First-principles data

## orthorhombic perovskite PZO (Pbam), arsenic at an interstitial site
DD-RSH-CAM results
remark: this charge state isn't settled
closest arsenic–oxygen distance, charge state +5: 1.76 Å
closest arsenic–oxygen distance, charge state +3: 1.74 Å
closest arsenic–oxygen distance, charge state +2: 1.78 Å
closest arsenic–oxygen distance, charge state +1: 1.83 Å
closest arsenic–oxygen distance, charge state -1: 2.10 Å
closest arsenic–lead distance, charge state -3: 2.71 Å